Relaxed structures from a DFT study of these cases:
- MoCl5 adsorbed on amorphous WO3 with 4.1 OH per nm² (a model of tungsten's native oxide)
- the reaction MoCl5 → MoCl4* + Cl* on amorphous WO3 with 4.1 OH per nm² (a model of tungsten's native oxide)
- the reaction O-H* + MoCl5 → O-MoCl4* + HCl on amorphous WO3 with 4.1 OH per nm² (a model of tungsten's native oxide)

They can include metastable forms and reference structures, such as a clean host or a free molecule. Learned potentials proposed many of the starting structures, and made any amorphous part.

A slab (Cl4H5MoO75W24, net moment 1 μB), relaxed in r2SCAN+rVV10 with the first 41 atoms held:
109
Lattice="13 0 0 -6.5 11.2583 0 0 0 30" pbc="T T F"
O 9.265 6.312 6
O 4.03 7.802 6.834
O 5.082 1.396 6.901
O 6.802 7.093 6.996
W 8.525 6.497 7.505
O 9.619 2.319 7.848
W 5.19 7.299 7.954
O -4.59 11.031 8.09
O 8.461 4.839 8.161
O -3.351 7.589 8.39
W 5.209 1.922 8.495
O -0.436 8.037 8.542
O 4.078 3.421 8.591
O 6.772 2.964 8.651
O 0 2.267 8.779
O 4.562 5.848 8.786
O 1.914 5.646 9.039
W 8.707 3.062 9.056
O 5.324 8.605 9.173
O 6.236 0.538 9.312
O -2.498 9.728 9.434
O 3.776 1.086 9.534
O 7.17 6.813 9.628
W -1.751 8.041 9.59
W 3.144 4.679 9.686
W -3.952 10.958 9.659
O -5.116 9.355 10.006
O -2.032 6.262 10.066
O 8.383 1.628 10.191
O 9.856 3.882 10.182
O 2.038 3.284 10.321
W 0.402 2.379 10.408
O 1.269 0.734 10.642
W 6.707 8.163 10.662
O -0.513 4.042 10.75
W 7.045 0.512 11.014
O 11.819 1.503 11.228
O 2.555 7.682 11.188
O 1.342 10.29 11.179
O 3.686 5.254 11.292
O -0.996 8.367 11.286
O 5.666 9.84 11.299
W -1.927 4.943 11.447
O 5.262 7.302 11.634
O 5.388 0.166 11.754
O -3.489 10.382 11.777
O 9.24 5.717 12.017
O 7.737 7.87 12.195
W 5.108 11.235 12.215
O -0.992 6.108 12.422
W 3.577 7.047 12.377
O 7.272 1.657 12.526
O 3.252 1.674 12.59
O 3.447 10.966 12.733
O 0.598 2.73 12.816
O 10.65 3.732 12.775
W 3.882 0.14 12.947
W -0.696 8.197 13.17
O -2.705 7.714 13.315
O 1.038 8.805 13.315
W 8.777 6.807 13.355
O 2.318 6.094 13.544
O 3.619 8.474 13.553
O 6.133 11.195 13.637
O -1.373 9.704 13.724
O 7.264 5.877 14.043
O 4.623 5.867 14.099
O 5.304 0.953 14.224
W 6.804 1.904 14.335
O 8.67 2.897 14.399
O 6.107 3.501 14.352
O 2.617 3.575 14.375
W 2.402 9.81 14.373
O 7.935 0.037 14.471
W 0.741 3.209 14.487
O -3.721 10.932 14.513
O 11.067 1.838 14.627
O 9.72 5.46 14.603
W 10.206 3.716 14.684
O -0.761 4.219 14.707
O -0.527 7.182 14.711
H -0.755 6.239 14.778
O 8.259 8.197 14.839
W 3.047 5.263 15.091
O 3.977 10.539 15.28
W 6.091 5.497 15.434
O 0.521 1.743 15.459
W 11.796 0.504 15.643
W -4.643 9.807 15.607
O 1.92 9.008 15.844
O 1.35 4.624 15.976
O 4.422 4.655 16.14
O 6.714 10.472 16.093
O 7.068 1.822 16.234
O 6.074 6.986 16.24
O 2.742 6.701 16.272
O 10.323 3.563 16.526
H 0.778 5.24 16.505
O 7.134 4.538 16.623
H 7.436 1.051 16.679
H 7.211 3.56 16.678
O -3.738 9.627 17.025
H 10.686 2.834 17.066
O 11.378 1.089 17.194
Cl 0.046 6.775 17.597
Mo 2.193 7.859 17.634
Cl 4.205 8.918 17.902
Cl 1.082 9.624 18.571
Cl 2.701 6.545 19.396
